Computed values

compound  space group  method  remark  ΔH_mix relative to Ta4GaTe4S4 (F-43m) and Ta4GaSe4S4 (F-43m) [meV/atom]
Ta4GaTeSe3S4  R3m  PBEsol  doubtful: the cell and its end members may not have kept one structure  6.337